crystal, symmetry, system, theory, remark, result
α-cristobalite SiO2(101) with 4.9 single silanols per nm², -, "O atom (in F4HO2W; bonded to O and W) of the adsorbed product of the step O-WF5* + H2O2 → O-WF4(OOH)* + HF (earlier: WF6 binds at O-H and loses F as HF), coverage 0.61 per nm²", PBEsol ΔSCF on r²SCAN+rVV10 geometries, "not checked against measurements; the product may have lower forms; less sure, as electrons probably drifted into a level that the hole pulls down", BE(O 1s) − BE(O 1s of O bonded to H and O in gaseous H2O2) -1.45 eV
rutile GeO2, P4_2/mnm, "(Ga_Ge + F_O) complex, charge 0, atom: O with 2 Ge at 1.86 Å and 1 Ga at 1.93 Å, 1.9 Å from the defect", PBEsol ΔSCF on r²SCAN geometries, such values missed their lab check, "EB(O 1s) − EB(O 1s, perfect crystal) -0.39 eV"
amorphous In-Ga-Zn oxide (In:Ga:Zn = 2:1:1), -, "O atom (neighbours Ga at 1.84 Å (which has 4 O), Zn at 1.88 Å (4 O), In at 2.23 Å (4 O); 3.18 Å from the defect) at an O vacancy holding one H (charge -1; as H on metal; the missing O was bonded to 2 In and 1 Ga; nearest metals In at 2.0 Å, In at 2.1 Å, Ga at 2.1 Å, Zn at 2.7 Å and Zn at 3.2 Å)", LAK ΔSCF on r²SCAN geometries, "not checked against measurements; a learned potential made the glass; it may ionize in a larger cell; metals trap two of the electrons, and in HSE06 such forms are almost never as stable as charge +1; without the cell's charged background, about 0.2 eV higher per unit of positive charge", O 1s BE shift vs. mean O BE of the defect-free film 0.02 eV
amorphous In-Zn oxide (In:Zn = 5:1), -, "O atom (neighbours Zn at 1.86 Å (which has 4 O), In at 2.03 Å (5 O), In at 2.12 Å (5 O); 2.11 Å from the defect) at an O vacancy (charge +2; the missing O was bonded to 3 In; nearest metals In at 2.1 Å, In at 2.1 Å, In at 2.7 Å, Zn at 3.0 Å and In at 3.8 Å)", r²SCAN ΔSCF, "not checked against measurements; a learned potential made the glass; without the cell's charged background, about 0.2 eV higher per unit of positive charge", O 1s BE shift vs. mean O BE of the defect-free film 0.63 eV
all-amorphous Al2O3-on-In3GaZn2O8 stack, -, O atom (bonded to 2 Al at 1.71 to 1.75 Å and 1 In at 2.16 Å; 2.9 Å from the defect's centre; 0.9 Å into the amorphous In3GaZn2O8 from the interface) at an O vacancy (charge +2; 1.2 Å into the amorphous Al2O3 from the interface) in a stack, HSE06 ΔSCF, atoms' shifts narrowly missed their lab check; one small model of the interface; includes a wider rearrangement of the stack, O 1s core-level shift relative to the same atom in the defect-free structure 0.72 eV
non-crystalline In–Ga–Zn oxide with [In]:[Ga]:[Zn] = 3:1:1, -, "O atom (neighbours Ga at 1.80 Å (which has 4 O), In at 2.04 Å (5 O), In at 2.32 Å (6 O); 3.34 Å from the defect) at an O vacancy holding one H (charge -1; as H on metal; the missing O was bonded to 2 In and 2 Zn; nearest metals Zn at 1.7 Å, In at 2.2 Å, Zn at 2.3 Å, In at 2.6 Å and Zn at 3.7 Å)", HSE06 ΔSCF on r²SCAN geometries, "not checked against measurements; a learned potential made the glass; it may ionize in a larger cell; metals trap two of the electrons, and in HSE06 such forms are almost never as stable as charge +1; without the cell's charged background, about 0.2 eV higher per unit of positive charge", O 1s BE shift vs. mean O BE of the defect-free film -0.14 eV
all-amorphous ZrO2-on-Al2O3 stack, -, O atom (bonded to 3 Al at 1.77 to 1.83 Å; 1.9 Å from the defect's centre; 3.2 Å into the amorphous Al2O3 from the interface) at an O vacancy (charge +2; 4.2 Å into the amorphous Al2O3 from the interface) in a stack, HSE06 ΔSCF, atoms' shifts narrowly missed their lab check; one small model of the interface; includes a wider rearrangement of the stack; includes this model's interface dipole, O 1s core-level shift with respect to the mean binding energy in the interior of a-ZrO2 without the defect 1.42 eV
amorphous Ga-Zn oxide (Ga:Zn = 1:2), -, "O atom (of a hydroxyl; neighbours Ga at 1.87 Å (which has 4 O), Zn at 2.03 Å (4 O); H at 0.976 Å; 0.98 Å from the defect) at interstitial H (charge -1; as a hydroxyl; nearest metals Ga at 2.3 Å, Zn at 2.4 Å, Ga at 2.6 Å, Ga at 2.7 Å and Zn at 2.8 Å)", LAK ΔSCF on r²SCAN geometries, "a learned potential made the glass; it may ionize in a larger cell; metals trap two of the electrons, and in HSE06 such forms are almost never as stable as charge +1; without the cell's charged background, about 0.2 eV higher per unit of positive charge", O 1s BE shift vs. mean O BE of the defect-free film 1.32 eV
rock-salt MgO, -, "Rh_Mg, charge +1, atom: O with 1 Rh at 2.08 Å and 5 Mg at 2.12 to 2.15 Å, 2.1 Å from the defect", PBEsol ΔSCF on r²SCAN geometries, "such values missed their lab check; less sure, as charge may have moved towards the hole", "EB(O 1s) − EB(O 1s, perfect crystal) 0.81 eV"
cubic Sc2O3, -, "(H_i + H_i) complex, charge 0, atom: O with 4 Sc at 2.07 to 2.17 Å, 2.2 Å from the defect", PBEsol ΔSCF on r²SCAN geometries, such values missed their lab check, "EB(O 1s) − EB(O 1s, perfect crystal) -0.08 eV"
bare (10-10) face of AlN, -, "O atom (bonded to C, and to Al of the surface) of intact adsorbed hexafluoroacetylacetone (enol), adsorbed at an areal density of 1.08/nm²", HSE06 ΔSCF on r²SCAN+rVV10 geometries, "not checked against measurements; at best metastable, as a reacted form is lower", O 1s CLBE shift referenced to the O bonded to C in the free Hhfac molecule -2.21 eV
non-crystalline In–Ga–Zn oxide with [In]:[Ga]:[Zn] = 1:4:1, -, "O atom (neighbours Ga at 1.91 Å (which has 4 O), Zn at 1.98 Å (4 O), In at 2.12 Å (6 O), In at 2.24 Å (5 O)), defect-free quenched configuration #7", LAK ΔSCF on r²SCAN geometries, not checked against measurements; a learned potential made the glass, O 1s BE shift vs. mean O BE of the defect-free film 0.40 eV
amorphous In-Ga oxide (In:Ga = 1:1), -, "O atom (of a hydroxyl; neighbours In at 2.16 Å (which has 5 O), In at 2.36 Å (6 O); H at 0.976 Å; 0.98 Å from the defect) at interstitial H (charge +1; as a hydroxyl; nearest metals In at 2.6 Å, In at 2.6 Å, In at 3.0 Å, In at 3.4 Å and In at 3.4 Å)", LAK ΔSCF on r²SCAN geometries, "a learned potential made the glass; without the cell's charged background, about 0.2 eV higher per unit of positive charge", O 1s BE shift vs. mean O BE of the defect-free film 1.32 eV
non-crystalline In–Ga–Zn oxide with [In]:[Ga]:[Zn] = 5:1:6, -, "O atom (neighbours In at 2.09 Å (which has 6 O), In at 2.12 Å (3 O), In at 2.17 Å (6 O); 3.52 Å from the defect) at an O vacancy with one H 2.7 Å away (charge -1; as H on metal; the missing O was bonded to 2 In and 2 Zn; the metals nearest to the vacant site are In at 1.7 Å, Zn at 1.9 Å, In at 2.0 Å, Zn at 2.7 Å and Ga at 3.6 Å)", LAK ΔSCF on r²SCAN geometries, "not checked against measurements; a learned potential made the glass; it may ionize in a larger cell; metals trap two of the electrons, and in HSE06 such forms are almost never as stable as charge +1; without the cell's charged background, about 0.2 eV higher per unit of positive charge", O 1s BE shift vs. mean O BE of the defect-free film -1.12 eV
amorphous Al2O3 surface at a coverage of 7.2 OH per nm², -, "O atom (bonded to H and C; accepting an H bond from O, donating 2 H bonds to O) of intact adsorbed 2,2,6,6-tetramethyl-3,5-heptanedione (enol), adsorbed at an areal density of 0.45/nm²", PBEsol ΔSCF on r²SCAN+rVV10 geometries, "not checked against measurements; one small patch, and a learned potential made the glass; the surface is metastable, as it has a lower form", core-level O 1s binding-energy shift (relative to O bonded to H and C in gaseous Hthd) 0.52 eV
amorphous In-Zn oxide (In:Zn = 1:2), -, "O atom (neighbours Zn at 2.02 Å (which has 5 O), Zn at 2.06 Å (4 O), In at 2.38 Å (6 O), In at 2.41 Å (6 O), In at 2.42 Å (6 O)), defect-free, quenched sample 4", r²SCAN ΔSCF, not checked against measurements; a learned potential made the glass, O 1s BE shift vs. mean O BE of the defect-free film 0.00 eV
non-crystalline In–Ga–Zn oxide with [In]:[Ga]:[Zn] = 2:1:3, -, "O atom (neighbours Zn at 1.98 Å (which has 4 O), In at 2.08 Å (5 O), Zn at 2.28 Å (5 O), In at 2.30 Å (5 O); 2.66 Å from the defect) at interstitial H (charge -1; as H on metal; nearest metals Zn at 1.6 Å, In at 1.9 Å, In at 3.1 Å, In at 3.3 Å and Zn at 3.5 Å)", HSE06 ΔSCF on r²SCAN geometries, "not checked against measurements; a learned potential made the glass; usually not the lowest form at this charge; without the cell's charged background, about 0.2 eV higher per unit of positive charge", O 1s BE shift vs. mean O BE of the defect-free film -0.57 eV
clean surface of InGaZnO4 in the amorphous phase, -, "O atom (bonded to C; one of 5 alike) of intact adsorbed dicobalt hexacarbonyl tert-butylacetylene, adsorbed at an areal density of 0.86/nm²", HSE06 ΔSCF on r²SCAN+rVV10 geometries, "not checked against measurements; one small patch, and a learned potential made the glass; less sure, as electrons probably drifted into a level that the hole pulls down", core-level O 1s binding-energy shift (relative to O bonded to C in gaseous CCTBA) -0.07 eV
α-BeO, -, "(V_Be + B_Be) complex, charge -1, atom: O with 1 B at 1.42 Å and 2 Be at 1.62 Å, 1.4 Å from the defect", PBEsol ΔSCF on r²SCAN geometries, such values missed their lab check, "EB(O 1s) − EB(O 1s, perfect crystal) -0.68 eV"
bare In0.5Ga0.5As(110), -, "O atom (in OH; bonded to H, and to As of the surface; donating an H bond to O) of reacted H2O2 (split into OH (on As) and OH (on Ga)), coverage 0.69 per nm²", r²SCAN ΔSCF on r²SCAN+rVV10 geometries, not checked against measurements; the alloy is an ordered stand-in; other products may be lower, BE(O 1s) − BE(O 1s of O bonded to H and O in gaseous H2O2) -5.25 eV; initial-state term of the O 1s core-level binding-energy shift relative to O with H and O neighbours in gaseous H2O2 -1.53 eV; ΔEFS(O 1s) relative to O bonded to H and O in gas-phase H2O2 -3.72 eV
GaN with SiO2 films on its polar faces, -, added O atom (bonded to 1 N at 1.49 Å and 1 Ga at 1.79 Å with an angle of 95°; 0.2 Å into the amorphous SiO2 from the interface at the Ga face (0001) of GaN) at a Ga dangling bond (backed by three N) with added O (charge +1; 0.3 Å into the GaN from the interface at the Ga face (0001) of GaN) in a stack, HSE06 ΔSCF, atoms' shifts narrowly missed their lab check; one small model of the interface, O 1s core-level shift with respect to the mean binding energy in the interior of a-SiO2 without the defect 0.43 eV
amorphous In-Zn mixed oxide with a molar In-to-Zn ratio of 1:3, -, "O atom (neighbours Zn at 1.94 Å (which has 4 O), Zn at 2.00 Å (3 O), Zn at 2.00 Å (4 O), Zn at 2.13 Å (4 O); 2.59 Å from the defect) at an O vacancy (charge 0; the missing O was bonded to 4 Zn; nearest metals Zn at 1.6 Å, Zn at 1.8 Å, Zn at 1.9 Å, Zn at 2.1 Å and Zn at 3.5 Å)", r²SCAN ΔSCF, not checked against measurements; a learned potential made the glass, O 1s BE shift vs. mean O BE of the defect-free film 0.24 eV
Al2O3 on GaN(0001), -, O atom (bonded to 1 H at 0.97 Å and 2 Al at 1.81 to 1.89 Å; bonded to the added H; 3.1 Å into the amorphous Al2O3 from the interface at the Ga face (0001) of GaN) at an O vacancy with added H (charge +3; 2.7 Å into the amorphous Al2O3 from the interface at the Ga face (0001) of GaN) in a stack, HSE06 ΔSCF, atoms' shifts narrowly missed their lab check; one small model of the interface; the glass has partly ordered; includes a wider rearrangement of the stack; atoms move off their sites; the passivant doesn't stay bonded at the defect, O 1s core-level shift with respect to the mean binding energy in the interior of a-Al2O3 without the defect 3.33 eV
non-crystalline In–Ga–Zn oxide with [In]:[Ga]:[Zn] = 2:3:1, -, "O atom (of a hydroxyl; neighbours Zn at 2.01 Å (which has 5 O), Ga at 2.16 Å (5 O), In at 2.31 Å (5 O); H at 0.967 Å; 0.97 Å from the defect) at interstitial H (charge -1; as a hydroxyl; nearest metals Zn at 2.4 Å, In at 2.5 Å, In at 2.5 Å, Ga at 2.7 Å and Ga at 2.7 Å)", r²SCAN ΔSCF, "a learned potential made the glass; metals trap two of the electrons, and in HSE06 such forms are almost never as stable as charge +1; without the cell's charged background, about 0.2 eV higher per unit of positive charge", O 1s BE shift vs. mean O BE of the defect-free film 1.03 eV